DFT results

## MgCd2Te3 [Cmc2_1]
r²SCAN results
magnetic moment: 0.0 μB per atom

## stannite-type copper magnesium tin sulfide
Boltzmann equation in the hybrid HSE06 results
share of the lattice thermal conductivity that is tunnelling between modes at 300 K by the Boltzmann equation in HSE06: 3.07 %
ratio of the best direction's lattice thermal conductivity to the worst's at 300 K by the Boltzmann equation in HSE06: 1.00
lattice thermal conductivity in its worst direction at 300 K by the Boltzmann equation in HSE06: 5.61 W/(m K)
mean width of the phonons, as a share of their frequency, at 300 K by the Boltzmann equation in HSE06: 3.16 %
mean lattice thermal conductivity in HSE06 at 300 K: 5.61 W/(m K)

## Ti6N5 [C2/m]
r²SCAN results
phonon-limited resistivity at 300 K along the best direction in r2SCAN, with any correction for spin-orbit coupling: 36.02 μΩ cm

## Ca4As2O9 [P-3c1]
Boltzmann equation in the hybrid HSE06 results
share of the lattice thermal conductivity that is tunnelling between modes at 300 K by the Boltzmann equation in HSE06: 27.44 %
ratio of the best direction's lattice thermal conductivity to the worst's at 300 K by the Boltzmann equation in HSE06: 1.12
lattice thermal conductivity in its worst direction at 300 K by the Boltzmann equation in HSE06: 2.41 W/(m K)
mean width of the phonons, as a share of their frequency, in HSE06 at 300 K: 4.4 %
mean lattice thermal conductivity in HSE06 at 300 K: 2.5 W/(m K)

## calcite-type scandium orthoborate
r2SCAN with the gap of HSE06, with independent particles results
film's extinction coefficient k at 365 nm: 0.00
film's refractive index n at 365 nm: 1.89

## MnFe2Ge2 [Pmma]
r²SCAN results
formation energy: 0.0 eV per atom

## orthorhombic germanium(II) telluride
Meep, on r2SCAN+rVV10 with the gap of HSE06 results
wire-grid extinction ratio at 248 nm: 16.2 dB
wire-grid transmittance at 248 nm: 49 %

## 3C-carborundum, gap: G0W0, wavelength: 193, period: 100, width: 30, height: 300
Meep, on r2SCAN with the gap of G0W0 from r2SCAN results
wire grid's extinction ratio at 193 nm: 4.0 dB
wire grid's transmittance at 193 nm: 0.00 %